Simulation summary

diantimony tritelluride, primary Te recoil, tetradymite structure, bonded to 6 Sb, 140-atom cell at 0 K, at r2SCAN+rVV10's lattice, kicked along [0.09 0.91 -1 -0.23], 41° from pointing at a bonded neighbour, on a line that passes 0.9 Å from the Te atom 4.3 Å ahead, one trajectory after a recoil of 17.2 eV
functional: r2SCAN molecular dynamics
kinetic energy of the primary knock-on atom at 7.4 fs: 16.90 eV
kinetic energy of the primary knock-on atom at 11.87 fs: 16.39 eV
kinetic energy of the primary knock-on atom at 16.41 fs: 15.57 eV
kinetic energy of the primary knock-on atom at 23.5 fs: 13.65 eV
kinetic energy of the primary knock-on atom at 36.8 fs: 9.29 eV
kinetic energy of the primary knock-on atom at 53.2 fs: 6.00 eV